With r²SCAN, we obtain for the LaCoGe3(100) surface [I4mm] (LaCoGe3 termination above LaCoGe3) a mean in-plane tensile surface stress of 2.3 N/m.
Calculations on the Mg_Ga defect in CuPt-ordered Ga2AsP (Wyck. 3a, frac. coords. 0 0 0.5) with r²SCAN with HSE06 band edges yield a (0/-1) charge transition level above the VBM of 0.04 eV and a (0/-1) charge transition level below the CBM of 1.81 eV.
With HSE, we obtain for Y on Zr's site next to interstitial F in monoclinic ZrO2 [P21/c] (remark: Y_Zr–F_i(0) can rearrange into a lower defect; the host may rearrange around Y_Zr–F_i(0); Y_Zr–F_i can rearrange into a lower defect) a total magnetisation (charge state 0) of 0 Bohr magnetons.
Calculations on the ZrRu6P4(0001) surface [P-6m2] (ZrRu3P termination above Ru3P3) with r²SCAN yield an E_vac − EF of 4.50 eV.
Calculations on the Cl_O defect in BaAl2(P2O7)2 [P-1] (Wyck. 2i, x/a = 0.07, y/b = 0.68, z/c = 0.26) with DD-RSH-CAM (remark: further charges may be stable) yield a (+1/-1) charge transition level above the VBM of 6.16 eV and a (+1/-1) charge transition level below the CBM of 4.12 eV.
With r²SCAN with HSE06 band edges, we obtain for Li on Mg's site in MgZn3Se4 [P-43m] (remark: further charges may be stable) a (0/-1) charge transition level above the VBM of 0.43 eV and a (0/-1) charge transition level below the CBM of 2.20 eV.
With r²SCAN, we obtain for the PdAuSe4(001) surface [P2/m] (Se termination above Au) an E_vac − EF of 6.00 eV.
With r²SCAN, we obtain for the Li7Ge2(100) surface [Cmmm] (2 Li termination above Li3Ge) a mean in-plane tensile surface stress of 0.6 N/m.
With r²SCAN+rVV10 with HSE06 band edges, we obtain for the F_O defect in C7H14N2O4 [P-1] (Wyck. 2i, x/a = 0.37, y/b = 0.53, z/c = 0.31) a (+1/0) charge transition level above the VBM of 3.60 eV and a (+1/0) charge transition level below the CBM of 2.38 eV.
With r²SCAN, we obtain for a dilute Hf solute in tetragonal YSi2 (remark: it replaces Y) a solution enthalpy at the solid solubility limit of 1.48 eV and a ΔV on adding the solute of -8.8 Å³ per solute atom.
Calculations on the Mn6N(131) surface [C2/m] (3 Mn termination above N) with r²SCAN yield a surface formation energy of 1.36 J m⁻².
Calculations on the (O_S + Va_W) complex in tungstenite (WS2) [P63/mmc] with HSE (remark: shallow levels aren't counted) yield a highest thermodynamically stable charge state of 0 e.
Calculations on the BiScTeO6(0001) surface [P-31c] (a half layer of Bi termination above 3 O, from the bulk band edges) with r²SCAN yield an E_vac − E_VBM of 5.56 eV.
Calculations on the SrErCuS3(130) surface [Cmcm] (Cu termination above SrS, from the bulk band edges) with HSE (remark: 4f levels left out) yield an E_vac − E_VBM of 4.72 eV.
With HSE, we obtain for the CsLa2CuSe4(130) surface [Cmcm] (a half layer of Cu termination above Cs, from the bulk band edges) a conduction band minimum below the vacuum level of 2.88 eV.
With HSE, we obtain for the (Al_Ge + N_O) complex in alpha-quartz GeO2 a (+1/0) charge transition level above the VBM of 2.24 eV, a (+1/0) charge transition level below the CBM of 3.23 eV, a (0/-1) charge transition level above the VBM of 2.95 eV, a (0/-1) charge transition level below the CBM of 2.51 eV, a (-1/-2) charge transition level above the VBM of 4.41 eV and a (-1/-2) charge transition level below the CBM of 1.06 eV.
Calculations on the Ni_Al defect in rock-salt AlN (Δμ at the growth limit of lowest defect ΔHf) with r²SCAN with HSE06 band edges yield a formation energy E_f of the defect with charge +1 for a Fermi level at the top of the valence band of 1.02 eV, a formation energy E_f of the defect with charge 0 for a Fermi level at the top of the valence band of 2.34 eV, a formation energy E_f of the defect with charge -1 for a Fermi level at the top of the valence band of 3.88 eV, a formation energy E_f of the defect with charge -2 for a Fermi level at the top of the valence band of 8.49 eV and a formation energy E_f of the defect with charge -3 for a Fermi level at the top of the valence band of 14.05 eV.
Calculations on the Fe_Mg defect in Bi6MgO8(SO4)2 [C2] with r²SCAN with HSE06 band edges yield a zero-phonon line for hole capture in charge state 0 of 2.43 eV, a structural relaxation energy after a defect of charge 0 captures a hole of 0.97 eV, an average phonon energy for hole capture in charge state 0 of 69 meV, a lower bound to the Huang-Rhys S factor for hole capture at a centre in charge state 0 of 14.2, a classical barrier for nonradiative hole capture in charge state 0 of 0.55 eV and an emission maximum assuming radiative hole capture by a center of charge 0 of 1.46 eV.
Calculations on the Va_Be defect in Cd3BeS4 [I-42m] with r²SCAN with HSE06 band edges (remark: further charges may be stable) yield a ZPL energy for electron capture by the -1 charge state of 1.37 eV, a structural relaxation energy after a defect of charge -1 captures an electron of 0.40 eV, an average phonon energy ⟨ħω⟩ for electron trapping at a defect of charge -1 of 20 meV, a S (Huang–Rhys, lower bound) for e⁻ capture at q = -1 of 19.8, a classical nonradiative multiphonon (NMP) barrier for electron capture in charge state -1 of 0.59 eV and a free-to-bound emission peak (radiative electron capture, initial q = -1) of 0.97 eV.
With r²SCAN with HSE06 band edges, we obtain for the O_As defect in chalcopyrite ZnSiAs2 (Δμ at the growth limit of lowest defect ΔHf) a formation energy E_f of the defect with charge +1 for a Fermi level at the top of the valence band of 1.63 eV, a formation energy E_f of the defect with charge 0 for a Fermi level at the top of the valence band of 3.06 eV, a formation energy E_f of the defect with charge -1 for a Fermi level at the top of the valence band of 3.80 eV, a formation energy E_f of the defect with charge -2 for a Fermi level at the top of the valence band of 5.72 eV and a formation energy E_f of the defect with charge -3 for a Fermi level at the top of the valence band of 7.53 eV.
Calculations on the Va_Co defect in CoAsS [Pmn21] with r²SCAN with HSE06 band edges (remark: further charges may be stable) yield a number of unpaired electrons (q = -1) of 2 and a number of unpaired electrons (q = -2) of 1.
With r²SCAN+rVV10 with HSE06 band edges, we obtain for the Ca_i defect in Sr2CaP2 [Ibam] (Δμ at the growth limit of lowest defect ΔHf) (remark: further charges may be stable) a ΔHf (EF = E_VBM + Eg/2) of 1.33 eV.
Calculations on the Te_As defect in pyrite-type PtAs2 (Δμ at the growth limit of lowest defect ΔHf) with r²SCAN with HSE06 band edges (remark: further charges may be stable) yield a ΔHf (EF = E_VBM + Eg/2) of 0.42 eV.
Calculations on the Sm_W defect in W3Se4S2 [P-6m2] (Wyck. 1a, frac. coords. 0 0 0) with HSE (remark: further charges may be stable; The perfect crystal gains by a distortion that a defect or a carrier set off in another calculation, so it is probably unstable at 0 K, and these numbers are for the undistorted form; 4f levels left out) yield a (0/-1) charge transition level above the VBM of 0.11 eV and a (0/-1) charge transition level below the CBM of 0.96 eV.